First-principles data

underdense amorphous InGaZnO₄ of density 5.53 g/cm³, In atom (bonded to 5 O; 3.28 Å from the defect) at an O vacancy holding one H (charge -1; as H on metal; the missing O was bonded to 2 In and 1 Zn; nearest metals Zn at 1.7 Å, In at 1.7 Å, In at 2.3 Å, Zn at 3.2 Å and In at 3.3 Å); LAK on r²SCAN geometries (remark: such values missed their lab check, which had only other elements; a learned potential made the glass; metals trap two of the electrons, and in HSE06 such forms are almost never as stable as charge +1); ¹¹⁵In NQCC (C_Q) -398 MHz
amorphous SiO₂ with 4.1×10¹⁴ OH/cm², reaction C2F3O2* + H* → CF3COOH at a full inhibitor layer of CF3COOH (bound by CF3COOH + OH* → C2O2F3* + H2O; 3.4 per nm²), 1.45 nm² surface unit cell; r²SCAN+rVV10 (remark: one patch of a glass that a learned potential made; the slab has a lower form); bond distance of the new O-Si bond in the final state 1.65 Å